Compound	Symmetry	Case	Method	Remark	Isotropic ¹⁷⁷Hf hyperfine coupling a [MHz]	Axial ¹⁷⁷Hf hyperfine coupling b (A∥ = a + 2b) [MHz]
HfO2	Pca21	Y on Hf's site, charge +1, spin 1, about C1 symmetry, nucleus: Hf with 7 O at 2.02 to 2.18 Å, 2.18 Å from the atom with the most spin	DD-PBE0 on HSE06 geometries	a lower, rearranged state exists; the defect's images may have set the spin's place; the electron may be partly the host's own; the isotropic part lacks core polarization	-14.1	-0.35